Calculated properties

r2SCAN run on HgZnS2 [Pna21] finished: index of refraction for a-polarized light = 2.576, refractive index for polarisation parallel to the b-axis = 2.623, n (E ∥ c) = 2.635